Formula  Case  Functional  Remark  Core-level Pd 3d5/2 binding energy (from the Fermi level, calibrated to one measured line) [eV]  Core-level Pd 3d5/2 binding-energy shift (relative to the substrate's own line) [eV]
pristine Pd(111)  surface Pd atom (bonded to H and 9 Pd, and to Si of the adsorbate; 0.1 Å above the adsorbate-free surface's top heavy atom; one of 2 alike) beside the adsorbed product of the step SiH4 → SiH3* + H*, adsorption density 0.95 nm⁻²  PBEsol ΔSCF on r2SCAN+rVV10 geometries  its lab check passed, but had no case like this; the product may have lower forms  335.93  0.84